Computed values

DFT (r2SCAN) predicts that tetragonal La2Mg2Co in No. 123 has an electric field gradient V_zz at La of 13.5 ×10²¹ V/m², an asymmetry parameter of the electric field gradient at La of 0.86, a magnitude of e²qQ/h at the La site of 67.2 MHz, a highest La NQR frequency of 13.3 MHz, an electric field gradient V_zz at Co of -12.1 ×10²¹ V/m² and an asymmetry parameter of the electric field gradient at Co of 0.00. r2SCAN+U+rVV10 gives triclinic TlCoFe2Cl8 in No. 2 a magnetic moment per atom of 0.50 μB per atom.